| compound | space group | system | functional | remark | result |
|---|---|---|---|---|---|
| bixbyite diindium trioxide | - | N–C defect pair (N_O–C_O), charge +3, C1 symmetry, local vibrational mode: the highest of 7, shared by the defect's C and N | RPBE at r2SCAN's lattice | its lab check passed, but had no case like this | vibrational frequency in the harmonic approximation 1491 1/cm |
| α-cristobalite SiO2(101) with 4.9 Q3 silanols per nm² | - | etch step (*O)2SiF2 + H(g) → (*O)SiHF2 + *O• (H• breaking the Si-O back bond, from the Si side; once the site has reacted with 1 HF), 1.63 nm² cell | RPBE//r2SCAN+rVV10 | not checked against measurements | binding energy of the reactant on the surface before reaction (negative if bound) 0.08 eV; reaction energy from the separated reactants to the product 1.42 eV |
| NbBr2 + Br channel of gas-phase NbBr3 dissociation | - | - | PBE0-D3(BJ)//ωB97X-D3(BJ) | not checked against measurements | bond dissociation energy (BDE) at 0 K 3.67 eV |
| gas-phase reaction Hf(CH3O)(MeCp)2(CH3) + B(OH)(OSiH3)2 → Hf(OB(OSiH3)2)(MeCp)2(CH3) + CH3OH | - | second reactant: a molecular model of boron's hydroxyl; surface modeled: silica | transition-state theory with Eckart tunneling on ωB97M-V//ωB97X-D3(BJ) | not checked against measurements; overstated, as the saddle lies below the reactants | base-10 logarithm of the high-pressure-limit probability of reaction per collision at 100 °C -7.1; base-10 logarithm of the high-pressure-limit probability of reaction per collision at 200 °C -7.3; base-10 logarithm of the high-pressure-limit probability of reaction per collision at 300 °C -7.5; base-10 logarithm of the high-pressure-limit probability of reaction per collision at 400 °C -7.5 |
| D022 Al3Ti | I4/mmm | D022 structure | PBEsol | not checked against measurements | a-axis ρ₀λ figure of merit in the constant-mean-free-path approximation 14.0 ×10⁻¹⁶ Ω m²; c-axis ρ₀λ figure of merit in the constant-mean-free-path approximation 15.1 ×10⁻¹⁶ Ω m²; ρλ averaged over directions at constant λ 14.4 ×10⁻¹⁶ Ω m² |
| adsorbate-free, TiO2-terminated (001) slab of tetragonal SrTiO3 | - | etch step *TiF2 + HF(g) → *TiF2-F + H (on 1 O) (HF splitting its H-F bond; once the site has reacted with 2 HF), 1.21 nm² cell | r2SCAN+rVV10 | the reference surface relaxed to a lower form | zero-point correction to the activation barrier (from an intermediate) -0.02 eV; zero-point correction to the apparent activation barrier, measured from the separated reactants 0.05 eV; ΔZPE_ads (before reaction) 0.08 eV |
| amorphous multicomponent oxide with In, Ga and Zn cations in a mole ratio of 1:2:1 | - | O atom (bonded to 2 In and 1 Ga at 1.82 to 2.16 Å), defect-free, quenched sample 1 | r2SCAN with semicore states | such values missed their lab check; a learned potential made the glass | nuclear quadrupole coupling constant C_Q of ¹⁷O 4.65 MHz |
| (100)-oriented Si0.5Ge0.5 (2×1 reconstruction, starting termination of one H per dimer atom, subsequent HCl uptake of 3.3 nm⁻²) | - | recoil ejection of GeH2 from the surface, kick along the outward normal to the group GeH2 as a whole, which has 2 Ge-Ge bonds to the surface and whose Ge lies 3.37 Å below the highest atom, 1.22 nm² cell at 0 K, one trajectory after a recoil of 5.147 eV | r2SCAN molecular dynamics | - | potential energy gained by the system at time 16.19 fs 0.94 eV; potential energy gained by the system at time 31.59 fs 2.20 eV; potential energy gained by the system at time 53.43 fs 3.35 eV; potential energy gained by the system at time 92.95 fs 3.64 eV; potential energy gained by the system at time 147.29 fs 3.67 eV; potential energy gained by the system at time 197.07 fs 3.59 eV |